The (110) surface of Li23Sr6 (Fm-3m) (ending in half a plane of Li over 2 Sr) was studied in r²SCAN, where its surface energy equals 0.51 J/m^2.
Within r²SCAN, the (001) surface plane of Zn₃(BO₃)₂ (trizinc diborate) (No. 2) (outermost layer O, subsurface ZnB) is found to have a surface energy of 0.74 J/m^2.